First-principles data

1. amorphous La2Si2O7, reaction La-O + NH3 → La-NH2 + H-O of one molecule with one La-O bond, at one 2.43 Å bond picked as typical, with the attacked La bonded to 8 O, and the leaving O to 1 Si and 2 La at angles of 108° and 157° to the bond: r2SCAN+rVV10 (remark: this method missed its lab check on reaction energies; a learned potential made the glass; other bonds change too; the search is unsure in glasses with a metal; includes a lasting rearrangement of the glass) Gibbs free energy of reaction at 25 °C with each gas at 1 bar 1.51 eV, Gibbs free energy of reaction at 400 °C with each gas at 1 bar 2.17 eV, Gibbs free energy of reaction at 900 °C with each gas at 1 bar 3.00 eV
2. glassy Nb₂O₅, reaction Nb-O + HBr → Nb-Br + H-O of one molecule with one Nb-O bond, one bond selected for low E_TS, r = 3.39 Å, CN(attacked Nb) = 5 O, CN(leaving O) = 2 Nb, θ(Nb–O–Nb) = 113° and 134° relative to the bond: r2SCAN+rVV10 (remark: this method missed its lab check on reaction energies; a learned potential made the glass; other bonds change too; the search is unsure in glasses with a metal; the molecule falls apart with no barrier; the attacked bond doesn't fully break; counted from a lower form of the glass) Gibbs free energy of reaction at 25 °C with each gas at 1 bar -0.39 eV, Gibbs free energy of reaction at 400 °C with each gas at 1 bar 0.19 eV, Gibbs free energy of reaction at 900 °C with each gas at 1 bar 0.94 eV
3. glassy Ga₂O₃, reaction Ga-O + H2 → Ga-H + H-O of one molecule with one Ga-O bond, local geometry of one site picked for low-energy transition and final states: 1.78 Å bond from the attacked Ga (4 O ligands) to the leaving O (bound to 2 Ga, 140° apart): r2SCAN+rVV10 (remark: this method missed its lab check on reaction energies; a learned potential made the glass; other bonds change too; the search is unsure in glasses with a metal; reducing the cations instead may be far more favourable; the attacked bond doesn't fully break) Gibbs free energy of reaction at 25 °C with each gas at 1 bar -0.12 eV, Gibbs free energy of reaction at 400 °C with each gas at 1 bar 0.35 eV, Gibbs free energy of reaction at 900 °C with each gas at 1 bar 0.99 eV
4. silicon-rich a-SiN:H ([H] = 13 at.%, cell composition Si₅₂N₅₆H₁₆), reaction Si-Si + H2 → Si-H + H-Si of one molecule with one Si-Si bond, for one 2.37 Å bond taken as typical, with Si (coordinated to 2 N and 2 Si, at 105°, 115° and 124° to the bond) displaced from the attacked Si (coordinated to 1 H, 2 N and 1 Si): r2SCAN+rVV10 (remark: this method missed its lab check on reaction energies; the glass is a bond-switching model) Gibbs free energy of reaction at 25 °C with each gas at 1 bar 0.26 eV, Gibbs free energy of reaction at 400 °C with each gas at 1 bar 0.77 eV, Gibbs free energy of reaction at 900 °C with each gas at 1 bar 1.46 eV
5. Si₃₂P₄O₇₄ model of phosphosilicate glass with one phosphorus atom per eight silicon atoms, reaction Si-O + CH3OH → Si-OCH3 + H-O of one molecule with one Si-O bond, for one representative 1.61 Å Si–O bond, attacked Si coordinated by 4 O, leaving O by 2 Si, Si–O–Si angle 132°: r2SCAN+rVV10 (remark: this method missed its lab check on reaction energies; the glass is a bond-switching model) Gibbs free energy of reaction at 25 °C with each gas at 1 bar 1.24 eV, Gibbs free energy of reaction at 400 °C with each gas at 1 bar 1.93 eV, Gibbs free energy of reaction at 900 °C with each gas at 1 bar 2.78 eV
6. amorphous SiO₂ (densified), reaction Si-O + H2 → Si-H + H-O of one molecule with one Si-O bond, local geometry of one site selected for a low transition state: Si–O 1.65 Å, Si–O–Si 124°, 4 O nearest neighbours at the attacked Si, 2 Si at the leaving O: r2SCAN+rVV10 (remark: this method missed its lab check on reaction energies; the glass is a bond-switching model) Gibbs free energy of reaction at 25 °C with each gas at 1 bar 0.86 eV, Gibbs free energy of reaction at 400 °C with each gas at 1 bar 1.34 eV, Gibbs free energy of reaction at 900 °C with each gas at 1 bar 1.99 eV